Relaxed structures from a DFT study of the asymmetric 12.7° tilt grain boundary about [110], (-6 6 7)/(-7 7 5) in CsCl-type NiAl

They can include metastable forms and reference structures, such as a clean host or a free molecule. Learned potentials proposed many of the starting structures, and made any amorphous part.

A form of the boundary (264 Al and 264 Ni atoms), relaxed in r2SCAN:
528
Lattice="4.05 0 -0.001 2.025 22.3665 0.0056 0.0226 3.0908 68.9837" pbc="T T T"
Ni 0 0 0
Ni 2.025 3.505 0.198
Al 2.025 12.947 0.158
Ni 4.05 7.016 0.455
Al 4.05 16.463 0.462
Al 2.025 19.968 0.696
Ni 2.025 10.538 0.768
Al 2.025 1.109 0.886
Al 4.05 4.618 1.101
Ni 4.05 14.063 1.089
Al 2.025 8.131 1.382
Ni 2.025 17.575 1.38
Ni 4.05 21.078 1.587
Al 4.05 11.656 1.692
Ni 4.05 2.217 1.776
Ni 2.025 5.729 2.012
Al 2.026 15.177 2.018
Ni 4.051 9.248 2.305
Al 4.051 18.682 2.279
Al 2.025 22.184 2.472
Ni 2.025 12.771 2.621
Al 2.025 3.33 2.669
Al 4.05 6.842 2.931
Ni 4.051 16.29 2.947
Al 2.026 10.363 3.226
Ni 2.026 19.789 3.176
Ni 2.026 0.927 3.355
Ni 4.05 4.437 3.568
Al 4.051 13.89 3.559
Ni 2.026 7.958 3.849
Al 2.026 17.397 3.863
Ni 4.051 11.477 4.146
Al 4.051 20.894 4.066
Al 4.051 2.037 4.24
Al 2.026 5.555 4.482
Ni 2.026 15.007 4.503
Al 4.051 9.069 4.77
Ni 4.051 18.505 4.77
Ni 2.026 22.004 4.942
Ni 2.026 3.145 5.129
Al 2.026 12.601 5.079
Ni 4.051 6.667 5.401
Al 4.051 16.115 5.44
Ni 2.026 10.186 5.68
Al 2.026 19.61 5.663
Al 2.026 0.742 5.823
Al 4.051 4.267 6.029
Ni 4.05 13.716 6.03
Al 2.026 7.781 6.319
Ni 2.026 17.229 6.363
Al 4.051 11.306 6.597
Ni 4.052 20.716 6.554
Ni 4.052 1.857 6.695
Ni 2.026 5.378 6.948
Al 2.026 14.839 6.993
Ni 4.051 8.903 7.237
Al 4.051 18.327 7.269
Al 2.027 21.818 7.419
Ni 2.026 12.417 7.522
Al 2.027 2.972 7.577
Al 4.051 6.498 7.869
Ni 4.051 15.959 7.958
Al 2.026 10.01 8.135
Ni 2.026 19.43 8.166
Ni 2.027 0.562 8.285
Ni 4.052 4.083 8.475
Al 4.051 13.559 8.483
Ni 2.026 7.62 8.796
Al 2.026 17.051 8.887
Ni 4.052 11.129 9.035
Al 4.052 20.527 9.039
Al 4.052 1.672 9.145
Al 2.027 5.215 9.404
Ni 2.027 14.678 9.512
Al 4.051 8.722 9.704
Ni 4.051 18.156 9.793
Ni 2.027 21.63 9.898
Ni 2.027 2.781 9.999
Al 2.027 12.252 9.951
Ni 4.052 6.34 10.347
Al 4.052 15.78 10.496
Ni 2.026 9.836 10.581
Al 2.026 19.241 10.684
Al 4.052 22.746 10.742
Al 4.052 3.93 10.909
Ni 4.052 13.35 10.907
Al 2.027 7.453 11.285
Al 4.051 10.937 11.476
Ni 2.027 16.883 11.461
Ni 4.052 20.356 11.54
Ni 4.052 1.5 11.572
Ni 2.027 5.057 11.849
Al 2.026 14.518 12.01
Ni 4.052 8.569 12.2
Ni 2.026 12.05 12.329
Al 2.027 2.652 12.412
Al 4.052 17.966 12.362
Al 2.027 21.464 12.377
Al 4.053 6.205 12.818
Al 2.026 9.65 13.077
Ni 4.052 15.629 13.175
Ni 2.027 19.086 13.211
Ni 4.053 22.607 13.186
Ni 4.053 3.798 13.309
Al 4.05 13.21 13.295
Ni 2.029 7.328 13.861
Ni 4.049 10.801 13.869
Al 4.053 1.372 13.994
Al 2.026 16.707 14.085
Al 4.052 20.206 14.052
Al 2.028 4.938 14.309
Ni 2.025 14.31 14.519
Al 4.055 8.514 14.69
Al 2.024 11.814 14.699
Ni 2.028 2.507 14.768
Ni 2.027 21.374 14.853
Ni 4.052 17.797 14.985
Ni 4.054 6.111 15.257
Ni 4.048 12.947 15.549
Al 4.053 3.724 15.65
Al 4.052 22.535 15.638
Ni 2.032 9.435 15.664
Al 2.027 19.02 15.753
Al 4.052 15.349 15.92
Ni 4.052 1.377 16.413
Al 2.028 7.017 16.359
Ni 4.057 10.745 16.451
Ni 4.052 20.203 16.548
Ni 2.027 16.694 16.736
Al 2.028 2.533 17.135
Al 2.031 11.991 17.163
Al 2.027 21.444 17.318
Al 4.054 8.613 17.436
Al 4.052 17.926 17.516
Ni 4.053 3.651 17.901
Ni 4.053 6.287 17.943
Ni 4.054 13.257 17.862
Al 2.028 14.556 18.06
Ni 4.052 22.647 18.093
Ni 2.028 9.781 18.223
Al 2.028 4.981 18.261
Ni 2.027 19.19 18.284
Ni 4.052 15.755 18.664
Al 4.052 1.513 18.835
Al 4.054 11.055 18.869
Al 4.052 20.43 19.049
Al 2.029 7.499 19.249
Al 2.027 16.998 19.382
Ni 2.028 2.887 19.514
Ni 2.028 12.392 19.52
Ni 2.027 21.684 19.794
Ni 4.053 8.825 19.913
Al 4.052 4.225 20.109
Ni 4.052 18.224 20.057
Al 4.053 13.641 20.151
Al 4.052 23.004 20.517
Al 2.028 10.129 20.624
Ni 2.027 5.429 20.731
Ni 2.028 14.874 20.686
Al 2.027 19.497 20.816
Ni 4.053 1.975 21.194
Al 4.052 6.712 21.166
Ni 4.053 11.439 21.289
Al 4.053 16.117 21.286
Ni 4.052 20.797 21.527
Ni 2.028 7.938 21.756
Al 2.027 3.242 21.872
Al 2.028 12.692 21.941
Ni 2.027 17.339 21.94
Al 2.027 22.095 22.237
Al 4.053 9.222 22.424
Ni 4.052 4.565 22.48
Ni 4.052 13.959 22.578
Al 4.052 18.614 22.614
Ni 2.027 1.028 22.927
Al 2.027 5.817 23.099
Ni 2.027 10.484 23.073
Al 2.027 15.211 23.172
Ni 2.027 19.889 23.296
Al 4.052 2.322 23.607
Ni 4.052 7.07 23.678
Al 4.052 11.76 23.74
Ni 4.052 16.456 23.803
Al 4.052 21.177 23.994
Ni 2.027 3.621 24.253
Al 2.027 8.331 24.269
Ni 2.027 13.041 24.379
Al 2.027 17.726 24.449
Ni 2.027 22.469 24.685
Al 4.052 4.885 24.897
Ni 4.052 9.58 24.912
Al 4.052 14.3 25.023
Ni 4.052 18.988 25.105
Al 2.027 1.395 25.362
Ni 2.027 6.163 25.522
Al 2.027 10.855 25.55
Ni 2.027 15.566 25.649
Al 2.027 20.268 25.779
Ni 4.052 2.678 26.032
Al 4.052 7.421 26.127
Ni 4.052 12.122 26.194
Al 4.052 16.827 26.286
Ni 4.052 21.553 26.453
Al 2.027 3.958 26.678
Ni 2.027 8.683 26.743
Al 2.027 13.388 26.839
Ni 2.028 18.089 26.931
Al 2.027 22.836 27.132
Ni 4.052 5.239 27.325
Al 4.052 9.948 27.381
Ni 4.052 14.656 27.48
Al 4.052 19.364 27.587
Ni 2.027 1.754 27.806
Al 2.027 6.505 27.955
Ni 2.027 11.208 28.017
Al 2.027 15.92 28.116
Ni 2.027 20.64 28.243
Al 4.052 3.035 28.463
Ni 4.052 7.773 28.579
Al 4.052 12.477 28.658
Ni 4.052 17.185 28.756
Al 4.052 21.917 28.917
Ni 2.027 4.314 29.116
Al 2.027 9.036 29.209
Ni 2.027 13.744 29.301
Al 2.027 18.46 29.402
Ni 2.027 23.201 29.581
Al 4.052 5.586 29.761
Ni 4.053 10.299 29.845
Al 4.052 15.012 29.939
Ni 4.052 19.728 30.055
Al 2.027 2.112 30.25
Ni 2.027 6.857 30.402
Al 2.028 11.567 30.481
Ni 2.027 16.281 30.578
Al 2.028 21.005 30.712
Ni 4.053 3.392 30.906
Al 4.053 8.124 31.034
Ni 4.053 12.834 31.119
Al 4.053 17.55 31.219
Ni 4.053 22.282 31.373
Al 2.028 4.666 31.56
Ni 2.028 9.392 31.668
Al 2.028 14.103 31.759
Ni 2.028 18.818 31.866
Al 2.028 23.559 32.037
Ni 4.053 5.941 32.209
Al 4.053 10.658 32.305
Ni 4.053 15.372 32.397
Al 4.053 20.094 32.516
Ni 2.028 2.471 32.701
Al 2.028 7.211 32.85
Ni 2.028 11.926 32.942
Al 2.028 16.639 33.038
Ni 2.028 21.365 33.171
Al 4.053 3.748 33.357
Ni 4.053 8.481 33.49
Al 4.053 13.193 33.58
Ni 4.053 17.907 33.675
Al 4.053 22.643 33.83
Ni 2.028 5.026 34.01
Al 2.028 9.748 34.126
Ni 2.028 14.46 34.218
Al 2.028 19.179 34.323
Ni 4.053 1.555 34.49
Al 4.053 6.297 34.66
Ni 4.053 11.016 34.764
Al 4.053 15.728 34.857
Ni 4.053 20.45 34.973
Al 2.028 2.833 35.153
Ni 2.028 7.569 35.307
Al 2.028 12.283 35.403
Ni 2.028 16.995 35.493
Al 2.028 21.728 35.626
Ni 4.053 4.111 35.812
Al 4.053 8.837 35.945
Ni 4.053 13.55 36.041
Al 4.053 18.264 36.133
Ni 4.053 23.005 36.282
Al 2.028 5.382 36.467
Ni 2.028 10.104 36.586
Al 2.028 14.817 36.678
Ni 2.029 19.535 36.774
Al 4.054 1.916 36.946
Ni 4.054 6.658 37.117
Al 4.054 11.373 37.224
Ni 4.053 16.084 37.315
Al 4.054 20.81 37.423
Ni 2.029 3.194 37.61
Al 2.029 7.926 37.764
Ni 2.029 12.641 37.864
Al 2.029 17.352 37.949
Ni 2.029 22.084 38.077
Al 4.054 4.47 38.271
Ni 4.054 9.195 38.404
Al 4.054 13.909 38.502
Ni 4.054 18.619 38.581
Al 4.054 23.364 38.733
Ni 2.029 5.747 38.928
Al 2.029 10.464 39.044
Ni 2.029 15.177 39.138
Al 2.029 19.889 39.221
Ni 4.054 2.274 39.402
Al 4.054 7.016 39.581
Ni 4.054 11.732 39.682
Al 4.054 16.439 39.774
Ni 4.054 21.162 39.867
Al 2.029 3.559 40.066
Ni 2.029 8.291 40.227
Al 2.029 12.999 40.325
Ni 2.029 17.703 40.404
Al 2.029 22.441 40.52
Ni 4.054 4.836 40.739
Al 4.054 9.555 40.866
Ni 4.054 14.268 40.965
Al 4.054 18.971 41.027
Ni 4.054 23.722 41.177
Al 2.029 6.112 41.396
Ni 2.029 10.82 41.503
Al 2.029 15.528 41.602
Ni 2.029 20.237 41.658
Al 4.054 2.64 41.851
Ni 4.054 7.387 42.052
Al 4.054 12.088 42.144
Ni 4.054 16.793 42.239
Al 4.054 21.518 42.304
Ni 2.029 3.923 42.529
Al 2.029 8.648 42.697
Ni 2.029 13.354 42.789
Al 2.029 18.055 42.856
Ni 2.029 22.798 42.951
Al 4.054 5.208 43.204
Ni 4.054 9.91 43.333
Al 4.054 14.621 43.433
Ni 4.054 19.313 43.46
Al 4.054 24.081 43.621
Ni 2.029 6.488 43.877
Al 2.029 11.176 43.959
Ni 2.029 15.896 44.071
Al 2.029 20.591 44.086
Ni 4.054 3.007 44.297
Al 4.054 7.75 44.534
Ni 4.054 12.435 44.604
Al 4.054 17.145 44.713
Ni 4.054 21.855 44.73
Al 2.029 4.299 44.989
Ni 2.029 9.019 45.18
Al 2.029 13.715 45.243
Ni 2.029 18.406 45.305
Al 2.029 23.154 45.376
Ni 4.054 5.586 45.686
Al 4.054 10.265 45.811
Ni 4.054 14.992 45.91
Al 4.054 19.659 45.884
Ni 2.029 2.082 46.05
Al 2.029 6.862 46.369
Ni 2.029 11.517 46.405
Ni 2.029 20.911 46.503
Al 2.029 16.254 46.559
Al 4.054 3.381 46.746
Ni 4.054 8.137 47.043
Al 4.054 12.784 47.042
Al 4.054 22.234 47.111
Ni 4.053 17.538 47.227
Ni 2.029 4.679 47.456
Al 2.029 9.359 47.697
Ni 2.028 14.037 47.693
Al 2.029 18.763 47.817
Ni 2.028 23.501 47.789
Al 4.054 5.979 48.167
Ni 4.053 10.602 48.297
Ni 4.054 20.047 48.252
Al 4.054 15.347 48.359
Al 2.029 2.472 48.465
Al 2.028 11.835 48.832
Ni 2.029 7.252 48.926
Al 2.029 21.251 48.874
Ni 2.028 16.651 49.07
Ni 4.054 3.792 49.189
Ni 4.053 13.084 49.463
Ni 4.054 22.589 49.469
Al 4.054 8.478 49.601
Al 4.053 17.977 49.734
Al 2.029 5.046 49.934
Al 2.028 14.421 50.113
Al 2.029 23.962 50.148
Ni 2.029 9.721 50.319
Ni 4.054 6.286 50.699
Al 4.053 20.495 50.722
Ni 4.053 15.695 50.76
Ni 2.029 2.828 50.89
Al 4.053 10.92 50.922
Ni 2.028 19.188 51.04
Ni 2.027 12.219 51.121
Ni 2.029 21.825 51.082
Al 2.03 7.549 51.467
Al 2.027 16.863 51.547
Al 4.054 4.032 51.665
Al 4.051 13.485 51.82
Al 4.054 22.943 51.848
Ni 4.055 8.782 52.247
Ni 2.03 5.272 52.434
Ni 2.024 14.731 52.531
Al 4.053 18.459 52.624
Ni 2.029 24.099 52.57
Al 2.03 10.127 53.062
Al 4.055 6.456 53.23
Al 2.029 2.941 53.345
Ni 4.049 16.041 53.318
Al 2.028 21.752 53.333
Ni 2.034 12.529 53.434
Ni 2.028 19.365 53.726
Ni 2.03 7.679 53.998
Ni 4.054 4.101 54.13
Ni 4.053 22.969 54.215
Al 4.058 13.662 54.284
Al 2.026 16.962 54.293
Ni 4.056 11.166 54.464
Al 4.053 20.538 54.674
Al 2.029 5.27 54.931
Al 4.055 8.769 54.898
Al 2.028 24.104 54.989
Ni 2.032 14.675 55.114
Ni 4.052 18.148 55.122
Al 2.031 12.266 55.688
Ni 2.028 21.678 55.674
Ni 2.029 2.868 55.796
Ni 4.054 6.39 55.772
Ni 2.03 9.847 55.808
Al 4.055 15.826 55.906
Al 2.029 19.271 56.165
Al 4.054 4.012 56.606
Al 2.029 7.51 56.621
Al 4.054 22.824 56.571
Ni 4.055 13.426 56.654
Ni 2.03 16.907 56.783
Al 4.055 10.958 56.973
Ni 4.054 20.419 57.134
Ni 2.029 5.12 57.443
Ni 2.029 23.976 57.411
Ni 4.054 8.593 57.522
Al 2.03 14.538 57.507
Al 4.054 18.023 57.698
Ni 2.029 12.126 58.076
Al 2.029 21.546 58.074
Al 2.029 2.73 58.241
Al 4.055 6.235 58.299
Ni 4.055 15.64 58.402
Al 2.03 9.696 58.486
Ni 2.03 19.136 58.636
Al 4.055 13.224 59.032
Ni 4.054 22.695 58.984
Ni 4.055 3.846 59.085
Ni 2.03 7.32 59.19
Al 2.03 16.754 59.278
Ni 4.054 10.798 59.471
Al 4.054 20.261 59.579
Al 2.029 23.804 59.838
Al 2.03 4.949 59.944
Ni 2.029 14.347 59.948
Al 4.055 8.425 60.096
Ni 4.055 17.856 60.187
Al 2.03 11.917 60.5
Ni 2.029 21.392 60.508
Ni 4.054 24.914 60.698
Ni 4.055 6.046 60.817
Al 4.055 15.466 60.848
Ni 2.031 9.517 61.025
Al 2.03 18.978 61.113
Al 4.054 22.504 61.406
Ni 4.055 13.059 61.461
Al 4.055 3.658 61.564
Al 2.03 7.149 61.714
Ni 2.03 16.573 61.745
Al 4.056 10.636 61.989
Ni 4.055 20.098 62.035
Ni 2.03 23.619 62.288
Ni 2.03 4.76 62.429
Al 2.03 14.17 62.385
Ni 4.056 8.247 62.62
Al 4.055 17.694 62.664
Ni 2.031 11.76 62.953
Al 2.03 21.209 62.954
Al 4.055 24.734 63.16
Al 4.055 5.866 63.32
Ni 4.055 15.29 63.303
Al 2.03 9.361 63.543
Ni 2.03 18.809 63.582
Al 4.056 12.874 63.904
Ni 4.055 22.331 63.854
Ni 4.055 3.472 64.041
Ni 2.03 6.97 64.213
Al 2.03 16.407 64.213
Ni 4.055 10.469 64.48
Al 4.055 19.921 64.501
Al 2.03 23.439 64.742
Ni 2.03 13.999 64.837
Al 2.03 4.582 64.917
Al 4.055 8.079 65.12
Ni 4.056 17.517 65.133
Al 2.031 11.586 65.424
Ni 2.031 21.039 65.415
Ni 4.056 24.549 65.627
Ni 4.055 5.687 65.807
Al 4.056 15.113 65.757
Ni 2.03 9.186 66.036
Al 2.031 18.634 66.052
Al 4.056 22.146 66.314
Ni 4.056 12.704 66.362
Al 4.056 3.292 66.511
Al 2.031 6.794 66.703
Ni 2.031 16.228 66.678
Al 4.056 10.299 66.964
Ni 4.056 19.746 66.971
Ni 2.031 23.259 67.207
Al 2.031 13.82 67.291
Ni 2.031 4.398 67.395
Ni 4.056 7.901 67.603
Al 4.056 17.345 67.601
Ni 2.031 11.413 67.894
Al 2.031 20.858 67.882
Al 4.056 24.367 68.096
Ni 4.056 14.938 68.215
Al 4.056 5.508 68.287
Al 2.031 9.013 68.521
Ni 2.031 18.46 68.527
Al 4.056 12.529 68.824
Ni 4.056 21.971 68.785
